1. SiF2I2(a) → SiFI2(a) + F(a) on the Si-terminated (10-12) face of NbSi2: rev-vdW-DF2 (remark: a lower path, on which other bonds change too, may exist; DFT didn't follow the whole path) Si-F distance in the transition state (breaking bond) 1.75 Å, magnitude of the transition state's imaginary frequency (rigid slab) 36 cm-1, net Bader charge on the adsorbate in the transition state -0.42 e, zero-point correction to the forward barrier -0.03 eV
2. scission of SiF2CH3* into SiFCH3* and F* on the (100) face of the δ phase of Ni2Si terminated by Ni (axes b < a < c): rev-vdW-DF2 Si-F distance in the transition state (breaking bond) 2.21 Å, magnitude of the transition state's imaginary frequency (rigid slab) 168 cm-1, net Bader charge on the adsorbate in the transition state -0.34 e, zero-point correction to the forward barrier -0.03 eV
3. SiF2N(CH3)2* -> SiFN(CH3)2* + F* on RhSi(011) with the MnP structure, Si-terminated, in the b < a < c setting: rev-vdW-DF2 Si-F distance in the transition state (breaking bond) 2.07 Å, magnitude of the transition state's imaginary frequency (rigid slab) 210 cm-1, net Bader charge on the adsorbate in the transition state -0.34 e, zero-point correction to the forward barrier -0.04 eV
4. breakup of surface-bound SiF3CH3 into surface-bound SiF2CH3 and F fragments on (021)-oriented, Si-terminated C49 TiSi2 (crystal axes chosen so that a < c < b): rev-vdW-DF2 (remark: DFT didn't follow the whole path) Si-F distance in the transition state (breaking bond) 1.76 Å, magnitude of the transition state's imaginary frequency (rigid slab) 83 cm-1, net Bader charge on the adsorbate in the transition state -0.35 e, zero-point correction to the forward barrier -0.03 eV